{"formula": "PtTa", "sg": "Cmcm", "case": "-3% (010) biaxial strain", "xc": "DFT (r2SCAN)", "a-axis lattice constant [Å]": 2.718, "unit cell dimension b [Å]": 10.68, "c [Å]": 4.435, "mass density [g/cm³]": 19.40, "mean distance to the closest neighbouring atom [Å]": 2.718, "shortest Ta nearest-neighbour distance [Å]": 2.718}
{"formula": "Be₂F₃I", "sg": "Cm", "xc": "HSE06+D3", "theoretical direct band gap [eV]": 6.109}
{"formula": "Ti3In", "sg": "I4/mmm", "case": "+2% uniaxial strain along [001]", "xc": "DFT-LDA", "V/N [A^3/atom]": 16.9}
{"formula": "La₆Sb₃Se₂S", "sg": "C2/m", "case": "ε_[010] = +3%, uniaxial", "xc": "DFT-LDA", "theoretical bandgap energy [eV]": 0.00}